r²SCAN predicts that the Li-Ca-Au compound LiCaAu [F4̄3m] has a volume per atom of 25.9 Å³/atom.
r2SCAN+rVV10 predicts that thallium copper aluminum chloride (Tl₂CuAlCl₆) [R3] has a volume per atom of 23.8 Å³/atom.
band-to-band tunnelling in the simulated diode, from HSE06-matched PBE bands gives 1 µm of In2AsP, doped to 2e15 cm⁻³ a decimal logarithm of the current density due to tunnelling at breakdown of -0.636 A/cm².
GGA-PBE predicts that Cs2Ba5Au11Sn2 [R-3m] has a maximum local moment m_max of 0.09 μ_B, a magnetization of 0.02 T, an abs(P(EF)) of 8 % and an energy advantage of parallel spin alignment over the best alternative arrangement of 2 meV per magnetic atom.
RPBE predicts that the (131) surface plane of Pd-Pt-Zn compound Pd₂PtZn₃ [Cmmm] has a C adsorption energy (RPBE) of 3.95 eV, an energy of adsorption of CH₃ (GGA-RPBE) of 0.94 eV and a ΔE_C* − ΔE_CH₃* from RPBE of 3.01 eV.
LDA gives the cation-first In₄PAs₃/Al₃GaSb₄ interface with Al₃GaSb₄ under −1% strain (remark: positive if it keeps its carrier in the second material) a valence-band offset ΔEv of 0.287 eV and a conduction band discontinuity of -0.906 eV.
r2SCAN+rVV10 predicts that potassium sodium ruthenium arsenide (KNaRu₂As₂) [P4mm] has a volume per atom of 21.2 Å³/atom.
GGA-PBE predicts that the (211) surface plane of Pa-Sc compound Pa₃Sc [Pm3̄m] has a surface formation energy of 1.57 J/m2.
r²SCAN predicts that HgSeSO₇ [P2₁] has a density ρ of 4.34 g/cc, a ΔE vs. competing phases of 62 meV per atom and a cohesive energy Ec of 3.42 eV per atom.
r²SCAN gives A15 Mo₃Ge (111) a surface formation energy of 2.86 J/m2.
LDA predicts that Na₅C₂H₃Cl₅ [P2/m] has a density ρ of 2.23 g/cc.
r²SCAN gives the Ti-Nb-Pt compound TiNbPt₈ [P3̄m1] a volume per atom of 15.4 Å³/atom.